Simulation summary

1. MoCrN in P4/nmm: SCAN formation energy per atom -0.34 eV/atom
2. Al2 Co2 Ti1 in I4/mmm, #139, at 6 GPa: DFT-HSE06 (remark: doubtful: it relaxed to a cell whose proportions differ from the given one's by over 8%) calculated bandgap 0.00 eV
3. Ag2 Au5 Cd1 in Immm, #71: MACE-MPA-0 (machine-learned potential) S-wave velocity of the polycrystalline material 1.231 km s⁻¹, elastic-constant Debye temperature T_D 157.5 K
4. Hg1 Mg2 Se1 Te3 Zn1 in Amm2, #38: DFT-r2SCAN atomic volume 31.0 Å³/atom
5. SrMgTl2Cl6 in R-3: GAM c44 2.18 GPa
6. Ge1 N2 Zn1 in I-42d, #122, +1% biaxial strain in the (001) plane: PET-OMat-S+D3(BJ) (machine-learned potential) strain energy 1.505 meV atom⁻¹, mean in-plane stress σ_∥ (positive = tensile) 2.078 GPa
7. Ga1 Mo1 W1 in I4mm, #107: HSE12s+SOC calculated bandgap 0.00 eV
8. As1 Ga4 In2 P3 Sb2 in C2, #5: DFT (LDA) formation energy per atom -0.20 eV/atom
9. Be1 S2 Zn1 in P-4m2, #115, +3% biaxial strain in the (001) plane, other dimensions held: DFT-HSE06 calculated minimum direct band gap 4.226 eV
10. Au2 Cu1 Zn1 in P4/mmm, #123: DFT-r2SCAN ρλ along the c-axis 9.568 10⁻¹⁶ Ω m²
11. La1 N1 Si2 Ti2 in I4/mmm, #139: HISS (remark: without LO-TO splitting) top zone-centre optical mode 1009 cm⁻¹
12. V3Cr2W7 in Immm: DFT-PBEsol formation energy per atom -0.05 eV/atom
13. Hg2 Mo1 O8 W1 in C2, #5: DFT-r2SCAN conduction-band effective mass 0.81 m_0
14. Cd2 O6 Sr1 W1 in C2/m, #12: DFT-PBEsol orientationally averaged electronic relative permittivity ε_r,∞ 5.493, directionally averaged long-wavelength refractive index 2.344
15. Cs1 P1 S3 in Immm, #71: DFT-HSE06 calculated minimum direct band gap 3.111 eV
16. rhombohedral BiFeO3 in R3c, #161, -3% biaxial strain in the (0001) plane: LAK maximum local spin moment 4.005 μB [measured: unstrained BiFeO3 (perovskite, R3c): ordered moment = 3.7 μB (for Fe, neutron diffraction)]